When BiCu3 (Pmmn) is calculated with HSE, the density of states within about 0.2 eV of the Fermi level is 0.295 states/eV per atom.
We ran GGA-PBEsol on YCuCoGe2 (I-4m2) and found that its density of states within about 0.2 eV of the Fermi level is 0.691 states/eV per atom, its spin polarisation near the Fermi level is -25.12 %, its largest spin moment on one atom is 0.511 μB, its magnetocrystalline anisotropy (positive for an easy axis) is 0.041 meV/atom, its magnetocrystalline anisotropy per volume (positive for an easy axis) is 0.417 MJ/m³ and its orbital moment of the most magnetic element is 0.072 μB.
When VCr2 (P21/m) is calculated with rMS-RPBEl, the density of states within about 0.2 eV of the Fermi level is 0.612 states/eV per atom.
We ran GGA-PBEsol on Ga2Nb5C3 (R-3m) and found that its density of states within about 0.2 eV of the Fermi level is 0.334 states/eV per atom.
We ran DFT-LDA on WLuO4 (Cmmm) and found that its density of states within about 0.2 eV of the Fermi level is 0.471 states/eV per atom.
We ran mBEEF on Fe4V3 (I4/mmm) (ε_biax = +2% in the (001) plane) (remark: doubtful) and found that its density of states within about 0.2 eV of the Fermi level is 0.485 states/eV per atom, its spin polarisation near the Fermi level is 0.82 % and its largest spin moment on one atom is 2.483 μB.
When TlU2Se6 (Immm) (ε_biax = +1.2% in the (001) plane) is calculated with r²SCAN, the density of states within about 0.2 eV of the Fermi level is 0.217 states/eV per atom, the spin polarisation near the Fermi level is 54.18 %, the largest spin moment on one atom is 2.027 μB, the energy relative to the unstrained cell is 2.269 meV/atom and the mean in-plane stress, positive in tension is 1.125 GPa.
We ran DFT-LDA on ordered In0.5Ga0.5As0.25Sb0.75 (R-3m) (-0.75% [0001] uniaxial strain) (remark: doubtful) and found that its density of states within about 0.2 eV of the Fermi level is 0.589 states/eV per atom.
When ordered In1.5Ga0.5S2Te (Cm) (at 4.5 GPa) is calculated with GGA-PBEsol (remark: doubtful: the average over energy may be far from the value at the Fermi level itself, and can even change the other way), the density of states within about 0.2 eV of the Fermi level is 0.082 states/eV per atom.
When GeTa2C2Sn (I-4m2) is calculated with OFR2, the density of states within about 0.2 eV of the Fermi level is 0.815 states/eV per atom.
We ran WC on TaMo4Ni (P3m1) and found that its density of states within about 0.2 eV of the Fermi level is 1.121 states/eV per atom.
When NiAs-type AlAs (P63/mmc) (+2% uniaxial strain along [0001]) is calculated with HSE, the density of states within about 0.2 eV of the Fermi level is 0.172 states/eV per atom, the mean Fermi velocity is 6.636 10⁵ m/s and the uniaxial stress, positive in tension is 2.735 GPa.